Within r²SCAN, CsK2Br3 (P-3m1) is found to have an average electron effective mass of 0.39 m_e.
Ca₂PdSe (R3̄m, rhombohedral) was studied in PBEsol, where its average electron effective mass equals 0.09 m_e.
Within HSE06, InRhF₆ (R3̄, rhombohedral) is found to have an average electron effective mass of 1.31 m_e.
Within BEEF-vdW, Ca₂P₂O₇ (C2/m, monoclinic) is found to have an average electron effective mass of 0.53 m_e.